{"formula": "TiZn", "sg": "R3̄m, #166", "xc": "GGA-PBEsol", "remark": "doubtful: it includes the strain energy of another functional's geometry", "total energy with respect to the CsCl structure type [meV/atom]": 163.6}
{"formula": "TiPt", "sg": "R3̄m, #166", "xc": "WC", "remark": "doubtful: it includes the strain energy of another functional's geometry", "total energy with respect to the CsCl structure type [meV/atom]": 207.8}
{"formula": "B2 WMo", "sg": "Pm-3m", "case": "started as P4/mmm", "xc": "GGA-PBEsol", "total energy with respect to the CsCl structure type [meV/atom]": 1.51}
{"formula": "yellow TlI", "xc": "DFT-LDA", "total energy with respect to the CsCl structure type [meV/atom]": -21.60}
{"formula": "α-TiPd", "xc": "PET-MAD-S 1.6 (machine-learned potential)", "total energy with respect to the CsCl structure type [meV/atom]": -96.60}